r²SCAN run on intermetallic TiWCu in P4/nmm, no. 129, (110) in-plane biaxial strain of +3.6%, no out-of-plane cell relaxation finished: mean NN distance = 2.658 Å, minimum distance from Ti to its nearest neighbors = 2.674 Å, distance from Ti to its farthest first-shell neighbor = 2.839 Å
r²SCAN run on intermetallic MgVFe₄ in F4̄3m, no. 216, lattice fixed to that of MgTiFe₄ (remark: doubtful) finished: mean NN distance = 2.565 Å, mean distance between the vanadium site and the 16 closest atoms = 2.889 Å
r²SCAN run on intermetallic BaRhZn₂ in R3m, no. 160, lattice fixed to that of BaRhCu₂ finished: mean NN distance = 2.656 Å, mean distance between the zinc site and the 6 closest atoms = 2.553 Å
r²SCAN run on SiGe in Pmma, no. 51, (010) in-plane biaxial strain of +4.5%, no out-of-plane cell relaxation finished: mean NN distance = 2.452 Å, minimum distance from Si to its nearest neighbors = 2.452 Å, distance from Si to its farthest first-shell neighbor = 2.462 Å
PBEsol run on Y₄O (yttrium oxide) in Pm3̄m, no. 221, lattice fixed to that of La₄O finished: mean NN distance = 2.761 Å, average distance from the Y site to its first coordination shell = 3.254 Å
r²SCAN run on PtN2 in Pa-3, +1.5% uniaxial strain along [001], other dimensions held finished: mean NN distance = 1.640 Å, minimum distance from N to its nearest neighbors = 1.418 Å, distance from N to its farthest first-shell neighbor = 1.418 Å
r²SCAN run on AlB2-type HfB₂, +3% uniaxial deformation along [112̄0], cell otherwise fixed finished: mean NN distance = 2.041 Å, minimum distance from B to its nearest neighbors = 1.805 Å, distance from B to its farthest first-shell neighbor = 1.854 Å
r²SCAN run on intermetallic MoW₃ in P2/m, no. 10, lattice fixed to that of TiW₃ finished: mean NN distance = 2.719 Å, mean distance between the molybdenum site and the 8 closest atoms = 2.741 Å